DFT results

GLLB-SC gives C9 Ge5 Si1 Sn3 (space group P31m) (-1% biaxial strain parallel to (0001)) a harmonic mean of the directional hole effective masses of 0.387 m₀. PBE+D3(BJ) predicts that In3GaTe2Se2 (space group P3m1) (-1.2% biaxial strain in the (0001) plane) has an E_strained − E_unstrained of 1.915 meV/atom and a mean biaxial stress (tension positive) of -0.836 GPa. LAK gives Sb2S (space group Cmce) an average DOS within approximately ±0.4 eV of the Fermi level of 0.440 states/eV per atom. DFT-LDA gives ordered ZnIn0.5Al1.5O4 (space group R-3m) a volume of 10.0 Å^3/atom. DFT-LDA gives O5 Ru1 W1 (space group Amm2) ((100) biaxial strain, ε∥ = +1.5%, ε⊥ = 0) a calculated VBM–CBM gap of 0.00 eV. GGA-PBEsol predicts that Mg4SnSiO8 (space group F-43m) (remark: doubtful) has a harmonic mean of the directional hole effective masses of 3.746 m₀. GGA-PBEsol predicts that CuPt-type In0.5Al0.5P (-3.6% biaxial strain parallel to (0001)) has an average electron effective mass of 0.30 m₀. PET-MAD-S 1.6 (machine-learned potential) gives GaAlNP (space group R3m) a formation energy per atom of -0.51 eV atom⁻¹. GGA-PBEsol gives a freestanding sheet of In1 Se1 an EA of 4.36 eV. MACE-MPA-0 (machine-learned potential) predicts that ordered Hf0.5Zr0.5GeO4 (space group I-4) ((100) biaxial strain, ε∥ = +3%, ε⊥ = 0) has an E_strained − E_unstrained of 25.86 meV/atom and a mean biaxial stress (tension positive) of 12.01 GPa. PET-OMat-S (machine-learned potential) predicts that ordered Sr0.5Ba0.5Mg2Sb2 (space group P2/m) has a frequency of the lowest Γ-point optical mode (negative values denote imaginary frequencies) of 62.70 cm-1. GW (G0W0@PBE) predicts that Br1 Ca1 H1 (space group P4/nmm) ((001) biaxial strain, ε∥ = +2%, ε⊥ = 0) has a calculated smallest valence-to-conduction band gap at the same k-point of 6.147 eV.